Computed values

cubic yttrium oxide, cobalt incorporated on the yttrium sublattice, charge -2, spin 1, on the Y site with 6 O at a mean 2.28 Å, about C1 symmetry, nucleus: Y with 6 O at 2.23 to 2.36 Å, 3.27 Å from the atom with the most spin by HSE06 hybrid DFT (remark: hardly checked against measurements for such a metal; the isotropic part lacks core polarization) -> A_iso(⁸⁹Y) 3.38 MHz, anisotropic ⁸⁹Y hyperfine parameter b (A∥ = a + 2b) 0.41 MHz